compound & method & remark & result \\
\hline
In(101) (I4/mmm)/Pd₃Te₂(010) (Cmcm) stack & r2SCAN+rVV10 & - & closest atomic contact across the interface 2.65 Å; contact potential difference Φ(film) − Φ(substrate) -0.717 eV \\
Co₂MnSn(111) (Fm3̄m)/CoSi₂(111) (Fm3̄m) stack & r2SCAN+rVV10 & - & ideal work of separation 4.10 J m-2; closest atomic contact across the interface 2.23 Å; contact potential difference Φ(film) − Φ(substrate) -0.969 eV \\
PbTiO₃(100) (P4mm) covered by TaO₂(110) (P4₂/mnm) & r2SCAN+rVV10 with HSE06 band edges & this method failed a lab check: a barrier's change between two metals on one substrate & Schottky barrier Φ_n 0.275 eV; Schottky barrier Φ_p 2.58 eV \\
P42/nmc HfO2(100) on F-43m VFeSb(110), fit 2 & r2SCAN+rVV10 & - & ideal work of separation 1.70 J m-2; closest atomic contact across the interface 1.87 Å; interface dipole barrier -1.49 eV \\
YSe(100) (Fm3̄m)/Au(100) (Fm3̄m) stack & r2SCAN+rVV10 & - & ideal work of separation 2.24 J m-2; closest atomic contact across the interface 3.03 Å; contact potential difference Φ(film) − Φ(substrate) -2.59 eV \\
SrIn₂P₂(0001) (P6₃/mmc) grown on BaMg₂Sb₂(0001) (P3̄m1) & r2SCAN+rVV10 with HSE06 band edges & - & valence band offset ΔE_v (positive if lower in the substrate) 0.374 eV; conduction band offset ΔE_c (positive if lower in the substrate) 0.211 eV \\
MgF₂(100) (P4₂/mnm)/Sr₂NI(101̄4) (R3̄m) stack & r2SCAN+rVV10 & - & ideal work of separation 0.652 J m-2; closest atomic contact across the interface 2.12 Å; interface dipole barrier 1.47 eV \\
BAs(111)B (F4̄3m) grown on RbTmO₂(0001) (R3̄m) & r2SCAN+rVV10 with HSE06 band edges & 4f levels left out & valence band offset ΔE_v (positive if lower in the substrate) 0.977 eV; conduction band offset ΔE_c (positive if lower in the substrate) -2.39 eV \\
Ge/GaAs₀.₂₅P₀.₆₂₅Sb₀.₁₂₅ heterojunction on Ge(110) & HSE06 + SOC & this method failed a lab check: barrier for electrons & conduction band offset ΔE_c (positive if lower in the first layer) 0.247 eV \\
Mg₃Nb₆O₁₁(112̄0) (P3̄m1) covered by Cu₃Au(110) (Pm3̄m) & r2SCAN+rVV10 with HSE06 band edges & this method failed a lab check: a barrier's change between two metals on one substrate & Schottky barrier Φ_n 0.478 eV; Schottky barrier Φ_p 0.704 eV \\
Ca₂Sn(001) (Pnma) grown on Ag₂BaGeS₄(110) (I4̄2m), lattice match 2 & r2SCAN+rVV10 with HSE06 band edges & - & valence band offset ΔE_v (positive if lower in the substrate) 1.09 eV; conduction band offset ΔE_c (positive if lower in the substrate) -0.156 eV \\
phosphorene/Bi₂Te₃ vdW heterojunction & HSE06 with r2SCAN's spin-orbit shift & - & calculated band gap of the top layer 1.55 eV \\